trigonal FeMo$_2$O$_8$Tl (space group No. 164) was studied in HSE06 hybrid DFT (remark: the magnetic order is undecided), where its net magnetic moment equals 0.0 μB/atom.